Simulation summary

## gaseous AlBr3(CO), name: tribromo(carbonyl)aluminium
G0W0@ωB97X-D3(BJ)//ωB97X-D3(BJ) results
remark: not checked against measurements
negative of the energy of occupied level 8 relative to vacuum, counted from the highest, degenerate levels grouped: 21.5 eV
negative of the energy of occupied level 9 relative to vacuum, counted from the highest, degenerate levels grouped: 24.1 eV
negative of the energy of occupied level 10 relative to vacuum, counted from the highest, degenerate levels grouped: 37.9 eV

## gaseous TePh2, name: diphenyltellurium
G0W0@ωB97X-D3(BJ)//ωB97X-D3(BJ) results
remark: not checked against measurements
negative of the energy of occupied level 8 relative to vacuum, counted from the highest, degenerate levels grouped: 12.6 eV
negative of the energy of occupied level 9 relative to vacuum, counted from the highest, degenerate levels grouped: 13.0 eV
negative of the energy of occupied level 10 relative to vacuum, counted from the highest, degenerate levels grouped: 13.0 eV
negative of the energy of occupied level 11 relative to vacuum, counted from the highest, degenerate levels grouped: 13.7 eV
negative of the energy of occupied level 12 relative to vacuum, counted from the highest, degenerate levels grouped: 14.5 eV
negative of the energy of occupied level 13 relative to vacuum, counted from the highest, degenerate levels grouped: 15.1 eV

## gaseous BCl3(PH3), name: trichloro(phosphine)boron
G0W0@ωB97X-D3(BJ)//ωB97X-D3(BJ) results
remark: not checked against measurements
negative of the energy of occupied level 8 relative to vacuum, counted from the highest, degenerate levels grouped: 23.3 eV
negative of the energy of occupied level 9 relative to vacuum, counted from the highest, degenerate levels grouped: 24.5 eV
negative of the energy of occupied level 10 relative to vacuum, counted from the highest, degenerate levels grouped: 25.9 eV

## gaseous GaFI2, name: fluorodiiodogallium
G0W0@ωB97X-D3(BJ)//ωB97X-D3(BJ) results
remark: not checked against measurements
negative of the energy of occupied level 8 relative to vacuum, counted from the highest, degenerate levels grouped: 21.5 eV
negative of the energy of occupied level 9 relative to vacuum, counted from the highest, degenerate levels grouped: 22.0 eV
negative of the energy of occupied level 10 relative to vacuum, counted from the highest, degenerate levels grouped: 28.0 eV
negative of the energy of occupied level 11 relative to vacuum, counted from the highest, degenerate levels grouped: 35.7 eV

## gaseous ZnH(OEt), name: ethoxohydridozinc
G0W0@ωB97X-D3(BJ)//ωB97X-D3(BJ) results
remark: not checked against measurements
negative of the energy of occupied level 8 relative to vacuum, counted from the highest, degenerate levels grouped: 16.0 eV
negative of the energy of occupied level 9 relative to vacuum, counted from the highest, degenerate levels grouped: 17.5 eV
negative of the energy of occupied level 10 relative to vacuum, counted from the highest, degenerate levels grouped: 17.6 eV
negative of the energy of occupied level 11 relative to vacuum, counted from the highest, degenerate levels grouped: 20.4 eV
negative of the energy of occupied level 12 relative to vacuum, counted from the highest, degenerate levels grouped: 24.0 eV
negative of the energy of occupied level 13 relative to vacuum, counted from the highest, degenerate levels grouped: 29.7 eV

## gaseous Al2Me6, name: trimethylaluminium dimer
G0W0@ωB97X-D3(BJ)//ωB97X-D3(BJ) results
remark: not checked against measurements
negative of the energy of occupied level 8 relative to vacuum, counted from the highest, degenerate levels grouped: 14.8 eV
negative of the energy of occupied level 9 relative to vacuum, counted from the highest, degenerate levels grouped: 15.3 eV
negative of the energy of occupied level 10 relative to vacuum, counted from the highest, degenerate levels grouped: 21.6 eV
negative of the energy of occupied level 11 relative to vacuum, counted from the highest, degenerate levels grouped: 22.7 eV
negative of the energy of occupied level 12 relative to vacuum, counted from the highest, degenerate levels grouped: 23.2 eV

## gaseous InFCl2, name: dichlorofluoroindium
G0W0@ωB97X-D3(BJ)//ωB97X-D3(BJ) results
remark: not checked against measurements
negative of the energy of occupied level 8 relative to vacuum, counted from the highest, degenerate levels grouped: 16.0 eV
negative of the energy of occupied level 9 relative to vacuum, counted from the highest, degenerate levels grouped: 25.0 eV
negative of the energy of occupied level 10 relative to vacuum, counted from the highest, degenerate levels grouped: 26.7 eV
negative of the energy of occupied level 11 relative to vacuum, counted from the highest, degenerate levels grouped: 27.0 eV
negative of the energy of occupied level 12 relative to vacuum, counted from the highest, degenerate levels grouped: 35.4 eV

## gaseous SbHCl2, name: dichlorohydridoantimony
G0W0@ωB97X-D3(BJ)//ωB97X-D3(BJ) results
remark: not checked against measurements
negative of the energy of occupied level 8 relative to vacuum, counted from the highest, degenerate levels grouped: 24.9 eV
negative of the energy of occupied level 9 relative to vacuum, counted from the highest, degenerate levels grouped: 25.6 eV

## gaseous SnMe(CF3), name: methyl(trifluoromethyl)tin
G0W0@ωB97X-D3(BJ)//ωB97X-D3(BJ) results
remark: not checked against measurements
negative of the energy of occupied level 8 relative to vacuum, counted from the highest, degenerate levels grouped: 16.2 eV
negative of the energy of occupied level 9 relative to vacuum, counted from the highest, degenerate levels grouped: 18.7 eV
negative of the energy of occupied level 10 relative to vacuum, counted from the highest, degenerate levels grouped: 19.2 eV
negative of the energy of occupied level 11 relative to vacuum, counted from the highest, degenerate levels grouped: 22.5 eV
negative of the energy of occupied level 12 relative to vacuum, counted from the highest, degenerate levels grouped: 22.6 eV
negative of the energy of occupied level 13 relative to vacuum, counted from the highest, degenerate levels grouped: 37.2 eV